SevenNet-l3i5 (machine-learned potential) predicts that AgPbTeF (P4/nmm) has an elastic constant C44 of 0.61 GPa, an isotropic Poisson ratio (VRH) of 0.446, a longitudinal wave velocity of the polycrystalline aggregate of 2.449 km/s, a polycrystalline shear wave velocity of 0.768 km/s and a Debye characteristic temperature from elastic data of 90.79 K.
r²SCAN predicts that Mg2Cd2Se3Te (Cm) (remark: doubtful) has an orientationally averaged effective hole mass (harmonic average) of 0.412 m_e.
PET-OMat-S (machine-learned potential) predicts that SrCaNCl (P-3m1) has a Hill-averaged shear modulus GH of 34.97 GPa, a Hill Young's modulus EH of 84.96 GPa, an elastic constant C11 of 104.5 GPa, an elastic constant C12 of 28.71 GPa, an elastic constant C13 of 20.39 GPa and an elastic constant C33 of 99.38 GPa.
PBEsol predicts that In7P2As3Sb2 (R3m) has an atomic volume of 29.1 Å³/atom.
PBEsol gives ordered Cs0.5K1.5S (P-4m2) (remark: without LO-TO splitting) a highest-frequency Γ mode without LO–TO splitting of 184 cm⁻¹.
PET-OMat-S (machine-learned potential) predicts that MgNi2In (P4/mmm) has a ΔEf of -0.18 eV per atom.
HSE06 gives RbCuSe (P-6m2) a calculated lowest direct bandgap of 1.300 eV.
r2SCAN+D3(BJ) predicts that LaSeCl (Pmmn) has a D_calc of 4.783 g/cm^3, an average nearest-neighbor distance of 2.960 angstrom, a unit-cell parameter a of 4.747 angstrom, a unit cell dimension b of 5.225 angstrom, a c-axis lattice parameter of 7.093 angstrom and a La-site bond length averaged over the 6 nearest neighbours of 2.974 angstrom.
mBEEF predicts that MgScCu (Cmcm) has a N(E) within ~0.2 eV of EF of 0.684 states/eV per atom.
HSE06 gives VPt2Al (Fm-3m) (remark: doubtful: it includes the strain energy of another functional's geometry) a ΔEf of -0.94 eV per atom.
r²SCAN gives Ca2CrMoO8 (I-4m2) a ΔEf of -2.61 eV per atom.
MACE-MPA-0 (machine-learned potential) predicts that Co4Al3Ge (P4/mmm) (-2% (001) biaxial strain) has an atomic volume of 11.4 Å³/atom.
PBEsol predicts that LaPbO2Cl (I4mm) has a lowest optical phonon frequency at Γ (imaginary shown as negative) of 83.63 cm⁻¹, an average electronic part of the relative permittivity of 4.902, a directionally averaged long-wavelength refractive index of 2.214 and a double refraction (ne − no) of -0.077.
r²SCAN gives TiSiC2 (P-4m2) (under an applied pressure of 10 GPa) (remark: without LO-TO splitting) a highest-frequency Γ mode without LO–TO splitting of 816 cm⁻¹.
Stillinger-Weber (force field) predicts that ordered Hg0.8Zn0.2S0.8Te0.2 (Imm2) (remark: without LO-TO splitting) has a highest-frequency Γ mode without LO–TO splitting of 424 cm⁻¹.
LAK gives Pt4Si (I4/m) a calculated electronic band gap of 0.00 eV.
LDA predicts that BaB2ZrS3O3 (P1) (remark: doubtful: it includes the strain energy of another functional's geometry) has a ΔEf of -2.20 eV per atom.
r²SCAN gives BaSrPdMg (R3m) (remark: doubtful) a mean magnitude of the group velocity on the Fermi surface of 3.141 10⁵ m/s.
r²SCAN gives SrPdF6 (R-3) (remark: doubtful) an electron effective mass of 3.44 m_e.
PBEsol predicts that Ba3ZnO4 (R-3c) has an average electronic part of the relative permittivity of 4.408, a directionally averaged long-wavelength refractive index of 2.100 and a double refraction (ne − no) of -0.043.
r²SCAN predicts that SrPdBr6 (R-3m) has a ΔEf of -1.19 eV per atom.
PBEsol gives Ba2Mg2P2O (I4/mmm) a ΔEf of -1.45 eV per atom.
LDA predicts that WVC2 (Amm2) has a N(E) within ~0.2 eV of EF of 0.730 states/eV per atom.
PBEsol predicts that Ra3BaO4 (Cmmm) (keeping the Ra3SrO4 lattice) has a lowest optical phonon frequency at Γ (imaginary shown as negative) of -43.31 cm⁻¹, an average electronic part of the relative permittivity of 4.383 and a directionally averaged long-wavelength refractive index of 2.094.
r²SCAN gives SrLa2Se4 (Fd-3m) an orientationally averaged effective hole mass (harmonic average) of 1.070 m_e.
r²SCAN gives ordered CaSn0.5Si0.5As2 (I-4) an atomic volume of 26.8 Å³/atom.
AM05 predicts that Cd2Al2O5 (Ima2) (remark: doubtful) has an average electronic part of the relative permittivity of 4.278 and a directionally averaged long-wavelength refractive index of 2.068.
SCAN+rVV10 gives AuCuAl2Se4 (I-4) an atomic volume of 22.4 Å³/atom.
HSE06 gives Mg3Ir2RhSn3 (P-62m) an atomic volume of 17.7 Å³/atom.
r²SCAN predicts that Mn8BC3 (P422) has an atomic volume of 8.4 Å³/atom.
PBEsol gives SnHg2ZnTe4 (Pmm2) an atomic volume of 34.8 Å³/atom.
r²SCAN predicts that Sc3Ru2Au (Cmmm) has an electron-phonon resistivity at 300 K of 6.1 μΩ-cm.